At the DFT-PBEsol level, ZnCdSn₃O₈ (Cm) (remark: doubtful: the cell and its end members may not have kept one structure) shows an energy of mixing from Cd2Sn3O8 and Zn2Sn3O8 in the C2/m structure of 7.128 meV/atom.